- InNSc$_{2}$Y (space group P2/m), W$_{Sc}$, 1-in-12 replacement: DFT (r2SCAN) density of states within about 0.4 eV of the Fermi energy 0.481 states/eV per atom
- B11 AgTi, Ni$_{Ag}$, with 6.25% nickel: r²SCAN+SOC density of states within about 0.4 eV of the Fermi energy 0.502 states/eV per atom
- Zr2Pt2Se7Te (space group P3m1): DFT (LDA) density of states within about 0.4 eV of the Fermi energy 0.255 states/eV per atom
- CoMn$_{2}$Si (space group Pmmm): r²SCAN+rVV10 (remark: doubtful) density of states within about 0.4 eV of the Fermi energy 0.443 states/eV per atom, spin polarization near the Fermi level 94.40 %, largest on-site spin moment 3.186 μB
- HfTiCr4 (space group F-43m), neutral Hf-on-Cr antisite, 24-atom cell: HISS density of states within about 0.4 eV of the Fermi energy 0.500 states/eV per atom
- Ag$_{2}$AlTi (space group Fm$\bar{3}$m): hybrid DFT (HSE06) density of states within about 0.4 eV of the Fermi energy 0.409 states/eV per atom
- AlGaTi (space group I4$_{1}$/amd), neutral V$_{Al}$, simulation box of 24 atoms: r²SCAN+D3(BJ) density of states within about 0.4 eV of the Fermi energy 0.457 states/eV per atom
- Mo$_{3}$Ta$_{2}$W$_{3}$ (space group Pmm2), Nb$_{Mo}$ (next to 4 Mo, 2 Ta and 2 W), 1-in-12 replacement: WC density of states within about 0.4 eV of the Fermi energy 0.485 states/eV per atom
- HfPd2Cu (space group Pmmn): DFT (r2SCAN) density of states within about 0.4 eV of the Fermi energy 0.389 states/eV per atom
- CsCl-type ruthenium monosilicide: DFT (LDA) density of states within about 0.4 eV of the Fermi energy 0.152 states/eV per atom
- SbSiV (space group P4/nmm): TPSS density of states within about 0.4 eV of the Fermi energy 0.288 states/eV per atom
- Ba$_{2}$MoO$_{6}$Ti (space group Fm$\bar{3}$m), neutral V$_{Mo}$, simulation box of 40 atoms: vdW-DF3-opt2 (remark: doubtful) density of states within about 0.4 eV of the Fermi energy 0.123 states/eV per atom
- ScZn$_{2}$ (space group P6$_{3}$/mmc), Cd$_{Zn}$ (6-fold site), 1-in-24 replacement: DFT-PBEsol density of states within about 0.4 eV of the Fermi energy 0.858 states/eV per atom
- ScHfPt4In2 (space group P-6m2), neutral Hf vacancy, 32-atom cell: r²SCAN+SOC density of states within about 0.4 eV of the Fermi energy 0.486 states/eV per atom
- AuIn$_{6}$Ni$_{2}$Pd (space group Pm): DFT (r2SCAN) density of states within about 0.4 eV of the Fermi energy 0.258 states/eV per atom
- LaMg$_{2}$ (space group P6$_{3}$/mmc), neutral La$_{Mg}$ (site 2 of 2), simulation box of 36 atoms: rSCAN density of states within about 0.4 eV of the Fermi energy 0.998 states/eV per atom